Computed values

V₄Co₅Sb₅ (I-4, tetragonal) (+2% (100) biaxial strain, out-of-plane dimension fixed) was studied in r2SCAN, where its strain energy equals 13.98 meV/atom and its half-trace of the in-plane stress tensor (compression negative) equals 6.429 GPa.

wurtzite CdSe (P63mc) (+6.75% shear strain between [11-20] and [0001]) was studied in Stillinger-Weber (force field), where its strain energy equals 11.33 meV/atom and its shearing stress equals 1.933 GPa.

Within PET-OMat-S (machine-learned potential), HfFePd₆ (P4/mmm, tetragonal) (ε_biax = -0.8% in the (001) plane) is found to have a strain energy of 1.356 meV/atom and a half-trace of the in-plane stress tensor (compression negative) of -1.804 GPa.

Within SOGGA11, Pb₂CdSnSe₂S₂ (Pm, monoclinic) (ε_biax = +1.6% in the (100) plane) is found to have a strain energy of 2.307 meV/atom and a half-trace of the in-plane stress tensor (compression negative) of 1.067 GPa.